First-principles data

- Tl2Mg2US6 in C2/m: r2SCAN+rVV10 mean Bader basin volume (Tl) 29.9 Å³, mean Bader basin volume (Mg) 5.8 Å³, mean Bader basin volume (U) 17.1 Å³, mean Bader basin volume (S) 29.7 Å³
- CaZnP2O7 in P21/c: r2SCAN shifted to the HSE06 gap refractive index at long wavelengths 1.65, electronic permittivity 2.71, refractive index at 589 nm 1.66, birefringence at long wavelengths 0.018, birefringence at 589 nm 0.019, Abbe number 77
- NpBaCs$_{2}$Se$_{4}$ in P2/m, #10: r2SCAN+rVV10 site moments (Np) 3.08 μB
- C6H8MnO4 in C2/c: r2SCAN+rVV10 hole mass (at 4° from the normal to the bc plane) 16 m_e, hole mass (along b) 20 m_e
- FeWB in P$\bar{6}$2m, #189: r2SCAN+SOC orbital moments (spins along c, W) -0.010 μB, orbital moments (spins along c, Fe) 0.092 μB, orbital moments (spins along [120], W) -0.010 μB, orbital moments (spins along [120], Fe) 0.080 μB
- C10H14CuIS2 in C2/m: r2SCAN+rVV10 shifted to the HSE06 gap refractive index at 589 nm (at 28° from a) 1.78, refractive index at 589 nm (at 45° from c) 1.89, refractive index at 589 nm (along b) 1.97
- Ruddlesden-Popper Fe$_{2}$Sr$_{3}$O$_{7}$: r2SCAN+U mean Bader charge (Sr) 1.61 e, mean Bader charge (Fe) 1.95 e, mean Bader charge (O) -1.25 e
- matlockite-type PmOCl: DFT-r2SCAN electron density of states mass 0.52 m_e, effective density of conduction states at 300 K 9.5e+18 per cm³, distance to the next conduction band 0.38 eV, hole mass 2.2 m_e, hole density of states mass 10 m_e, effective density of valence states at 300 K 8.1e+20 per cm³